Calculated properties

Compound  Space group  System  Theory  Result
HgZn3Se2Te2  P3m1  +3% uniaxial deformation along [11-20], cell otherwise fixed  PBEsol  E(ε) − E(0) 5.350 meV/atom; uniaxial stress σ (positive in tension) 2.124 GPa
c-boron monophosphide  -  -2% (110) biaxial strain  BLYP  E(ε) − E(0) 12.70 meV/atom; average in-plane stress (tensile positive) -8.580 GPa
MgCd3SeTe3  R3m  under +1.2% shear between [11-20] and [0001]  PBEsol  E(ε) − E(0) 0.175 meV/atom; shear stress σs 0.145 GPa
Sr3Bi2Se6  R-3m  uniaxial strain ∥ [1-100]: -1.5%  r²SCAN+D3(BJ)-ATM  E(ε) − E(0) 1.302 meV/atom; uniaxial stress σ (positive in tension) -0.925 GPa
CdZnSe2  R3m  -2% (0001) biaxial strain  Stillinger-Weber (force field)  E(ε) − E(0) 8.331 meV/atom; average in-plane stress (tensile positive) -2.663 GPa
B2PAs  I-42d  uniaxial strain ∥ [110]: -1.5%  r2SCAN  E(ε) − E(0) 3.274 meV/atom; uniaxial stress σ (positive in tension) -5.610 GPa
Li5CuO4  C2/m  -1.5% (100) biaxial strain, out-of-plane dimension fixed  PBEsol+U  E(ε) − E(0) 2.654 meV/atom; average in-plane stress (tensile positive) -3.121 GPa
Cs2PtF4Cl2  I4/mmm  -1% uniaxial strain along [001]  PBEsol  E(ε) − E(0) 0.095 meV/atom; uniaxial stress σ (positive in tension) -0.130 GPa
MgZn4SSe4  I-4m2  uniaxial strain ∥ [001]: +2%  r2SCAN  E(ε) − E(0) 1.410 meV/atom; uniaxial stress σ (positive in tension) 1.020 GPa
AuAgCl6  R-3  -0.5% biaxial strain in the (0001) plane  r²SCAN+D3(BJ)-ATM  E(ε) − E(0) 0.102 meV/atom; average in-plane stress (tensile positive) -0.127 GPa
4H-zinc(II) sulfide  -  uniaxial strain ∥ [11-20]: +1.2%  AM05  E(ε) − E(0) 0.778 meV/atom; uniaxial stress σ (positive in tension) 1.127 GPa
antiperovskite Ca3SnO  -  uniaxial strain ∥ [111]: -1.5%  r²SCAN+SOC  E(ε) − E(0) 1.916 meV/atom; uniaxial stress σ (positive in tension) -1.935 GPa
Rb3NaAuICl2  Pm  under +0.75% shear between [100] and [010]  PBEsol  E(ε) − E(0) 0.037 meV/atom; shear stress σs 0.046 GPa
In4AsPSb2  I-4  uniaxial strain ∥ [001]: +1%  Hartree-Fock  E(ε) − E(0) 0.668 meV/atom; uniaxial stress σ (positive in tension) 0.709 GPa
Cr2Co  Fd-3m  -0.5% (111) biaxial strain  LDA  E(ε) − E(0) 0.770 meV/atom; average in-plane stress (tensile positive) -2.127 GPa
Mg2CdSc6In3  C2/m  -1.2% biaxial strain in the (100) plane  PET-MAD-S 1.6 (machine-learned potential)  E(ε) − E(0) 2.405 meV/atom; average in-plane stress (tensile positive) -1.439 GPa
Ba2GaNbO6  Fm-3m  +3% (111) biaxial strain  r²SCAN+D3(BJ)-ATM  E(ε) − E(0) 25.61 meV/atom; average in-plane stress (tensile positive) 10.02 GPa
In2AlN3  I-4m2  +1.5% (001) biaxial strain, out-of-plane dimension fixed  PET-OMat-S (machine-learned potential)  E(ε) − E(0) 5.854 meV/atom; average in-plane stress (tensile positive) 4.318 GPa
TlNbOBr4  C2  under +1.8% shear between [010] and [100]  rVV10  E(ε) − E(0) 0.325 meV/atom; shear stress σs 0.209 GPa
hafnium trisulphide (HfS3)  P2_1/m  +4.5% uniaxial deformation along [010], cell otherwise fixed  r²SCAN+D3(BJ)  E(ε) − E(0) 19.96 meV/atom; uniaxial stress σ (positive in tension) 6.682 GPa
Sc2CS  R3m  +1% (0001) biaxial strain  r2SCAN  E(ε) − E(0) 2.813 meV/atom; average in-plane stress (tensile positive) 3.013 GPa
CuCdAlS3  Cm  +2% (001) biaxial strain, out-of-plane dimension fixed  PBEsol  E(ε) − E(0) 8.275 meV/atom; average in-plane stress (tensile positive) 3.170 GPa
Rb2PtSe2  Immm  +2.4% (100) biaxial strain  r2SCAN  E(ε) − E(0) 5.895 meV/atom; average in-plane stress (tensile positive) 1.272 GPa
Ti2AlN MAX phase  -  +2% uniaxial deformation along [1-100], cell otherwise fixed  MACE-MPA-0 (machine-learned potential)  E(ε) − E(0) 4.722 meV/atom; uniaxial stress σ (positive in tension) 5.605 GPa